| Formula | Symmetry | System | Method | Remark | Result |
|---|---|---|---|---|---|
| Ru solute at the Σ9 (221)[11̄0] STGB in fcc Ir | - | substituting for Ir, 1.13 solute atoms per nm² | PBEsol + Landauer transport | the same calculation in r2SCAN missed its lab check on pure metals' clean boundaries; may not be converged | ΔRA relative to the clean boundary 0.009 fΩ m²; resistance-area product 0.619 fΩ m²; R̄ 55.0 %; specific Landauer conductance (per unit area) 0.8890 ×10¹⁵ S/m² |
| zirconium silicate | I4₁/amd | substitutional lanthanum impurity at the zirconium site, net spin 2 μB at charge +1 and 1 μB at charge 0 | DD-r2SCAN + one-dimensional multiphonon theory with HSE06 coupling | the carrier changes its orbital on the way; from an extrapolated curve; near or past the s-wave limit, so it only shows fast capture; such values missed their lab check badly, and real capture can be far faster | direct nonradiative multiphonon hole capture cross section at T = 300 K, initial charge state 0 1.6e-14 cm² |
| product complex of the gas-phase protolysis Sb(N(CH₃)₂)3 + HCOOH → Sb(N(CH₃)₂)2(HCOO) + HN(CH₃)₂ | - | singlet | PBE0-D3(BJ)//ωB97X-D3(BJ) | not checked against measurements | enthalpy minus the summed enthalpies of the isolated reactants, all at 298 K -78.6 kJ/mol |
| dissociation of adsorbed SiH₂Cl₂ into adsorbed SiHCl₂ and H on F-covered, Si-terminated tetragonal WSi₂(112) (14.5 F nm⁻²) | - | 1.24 nm² cell | rev-vdW-DF2 | the layer has a lower arrangement that the search missed; the surface itself rearranges; counts from the reactant's rearranged layer; may include a further rebuilding of the surface | d(Si–H) at the transition state for the bond being cleaved 2.03 Å; imaginary frequency of the transition state (magnitude, rigid slab) 783 cm^-1; Bader charge on the adsorbate in the transition state (net) -0.25 e; ΔZPE‡ (forward) -0.07 eV |
| β-Si3N4(0001) with 6.0 NH2 and 6.0 NH per nm² | - | band of the antisymmetric N-H stretch of weakly hydrogen-bonded NH2 bonded to Si (3 modes per cell) at the reacting site before the step N-H* + SiPh(OMe)3 → N-SiPh(OMe)2* + MeOH, 1.5 nm² cell | DFT-PBEsol | - | mean bond length ⟨r⟩ of the stretching bonds 1.023 Å |
| CHC adsorbed on Rh(100) | - | - | rev-vdW-DF2 | - | net QTAIM charge on the adsorbate -0.45 e; work function change upon adsorption at one adsorbate per 1.16 nm² -0.19 eV; highest unscaled harmonic adsorbate frequency ω_max 3107 cm^-1 |
| rhombohedral bismuth selenide | R3̄m | substitutional potassium impurity at the bismuth site | r2SCAN+rVV10 with HSE06 band edges | spin-orbit coupling matters here, and is left out; this method missed its lab check | transition level (0/2-) above Ev 0.09 eV; transition level (0/2-) below Ec 0.72 eV |
| antipolar orthorhombic (Pbca) ZrO₂ doped with 6.25 cat.% Ga, charge-compensated by oxygen vacancies on 1.56% of the O sites | - | clamped to the polar phase's (001) plane at -2% biaxial strain, in its own lowest orientation, one quasi-random Zr30Ga2O63 cell | r2SCAN+rVV10 | - | effective coordination number of Ga 5.0; mean bond distance of Ga to its bonded neighbours 1.987 Å; effective coordination number of Zr 6.7; mean bond distance of Zr to its bonded neighbours 2.145 Å; effective coordination number of O 3.4; mean bond distance of O to its bonded neighbours 2.133 Å |
| a-Al₂O₃ with OH coverage of 7.2 nm⁻² | - | C atom (bonded to 3 H and N; one of 4 alike) of intact adsorbed Zr(NEtMe)4, coverage 0.45 per nm² | r2SCAN ΔSCF on r2SCAN+rVV10 geometries | not checked against measurements; one small patch, and a learned potential made the glass; the surface is metastable, as it has a lower form; at best metastable, as a reacted form is lower; a bond of the surface opens | ΔBE C 1s vs. isolated Zr(NEtMe)4 molecule (C bonded to 3 H and N, 4-atom average) -0.27 eV; initial-state part of the C 1s shift (relative to C bonded to 3 H and N in gaseous Zr(NEtMe)4, a mean over 4 such atoms) 0.56 eV; final-state (screening) part of the C 1s shift (relative to C bonded to 3 H and N in gaseous Zr(NEtMe)4, a mean over 4 such atoms) -0.83 eV |
| α-quartz SiO2(10-10) with 7.6 vicinal silanols per nm² | - | etch step (*O)SiF3 + H2O(g) → *OH + SiF3(OH)(g) (H2O breaking the last Si-O back bond; once the site has reacted with 2 HF), 1.31 nm² cell | r2SCAN+rVV10 | this method missed its lab check on barriers | activation energy Ea with respect to the adsorbed reactant state 1.28 eV; ETS (relative to separated reactants) 0.52 eV; backward activation energy Ea,b (adsorbed products as reference) 1.16 eV |
| gas-phase addition Ta((CH₃)₃CN)(N(CH₃)₂)3 + BCl₃ -> Ta(BCl₂NC(CH₃)₃)(N(CH₃)₂)3Cl | - | - | ωB97X-D3(BJ) | a species has a lower, rearranged form | ΔS of reaction at 1 bar and 298 K -204.3 J/(mol K); reaction zero-point energy change ΔE_ZPE 14.9 kJ/mol |
| the aqueous cleavage of the Nb-O bond of NbO(OH)2-ONbO(OH)2 (a cluster model of Nb2O5) by H3PO4 | - | 3 further explicit waters, etchant at 1 mol/L, an alternative to the lowest path found, a path on which the metal first binds the new group | ωB97M-V/SMD//B3LYP-D4 | this method missed its lab check; rough, as a constrained structure stands in for a saddle; the metal has fewer neighbors than in many solids, so may react far more easily than its film; the metal may hold too few waters; ωB97M-V's barriers on metals are below measured ones; forms with a further bridge, which can be much lower, were left out | ΔG‡ at 25 °C (maximum rise in G from the reactants or any prior minimum) 46.1 kJ/mol |
| (110) surface of GaAs capped with one OH on each top-layer Ga and one H on each top-layer As | - | etch step *Ga + *AsH + HF(g) + NH3(g) → *Ga-F + *AsH-H + NH3(g) (HF splitting its H-F bond over Ga and AsH, with NH3 as the proton's relay), 1.35 nm² cell | HSE06-D3(BJ)//r2SCAN+rVV10 | not checked against measurements; the surface is metastable, as it has a lower form | energy barrier from the adsorbed state 2.31 eV; ETS relative to the separated reactants 0.85 eV |
| hydroxyl-covered monoclinic HfO₂(1̄11) with OH densities of 2.3 nm⁻² (terminal) and 2.3 nm⁻² (bridging) | - | Si atom (bonded to 4 Br, and to 2 O of the surface) of intact adsorbed SiBr4, coverage 0.76 per nm² | r2SCAN+rVV10 | partly dissociated, with a bond stretched by over 18%; at best metastable, as a reacted form is lower | smallest bond length d(Si–Br) 2.30 Å; length of the longest silicon–bromine bond 2.62 Å; shortest Si(adsorbate)–O(surface) bond length 1.71 Å; maximum Si–O bond distance to the substrate 1.75 Å; height above the topmost non-hydrogen atom of the adsorbate-free surface 0.7 Å |
| second intermediate along the pathway by which H₃PO₄ breaks the Ta–O bond of TaO(OH)₂-OTaO(OH)₂ (a cluster representing Ta₂O₅) in water | - | 6 further explicit waters, etchant at 1 mol/L, a path on which the metal first binds the new group; at this point: with the bond whole and a new group other than water on the metal | B3LYP-D4/C-PCM | - | Ta–O_LG distance (LG: leaving group) 2.113 Å |
| gas-phase reaction W(CO)5(NCMe) → W(CO)5 + MeCN | - | NCMe: acetonitrile | a collision-limit estimate on ωB97M-V//PBE0-D3(BJ) | not checked against measurements | log10 of an upper bound on the high-pressure rate constant in s⁻¹ at 200 °C 2.3; log10 of an upper bound on the high-pressure rate constant in s⁻¹ at 300 °C 5.0; log10 of an upper bound on the high-pressure rate constant in s⁻¹ at 400 °C 6.9 |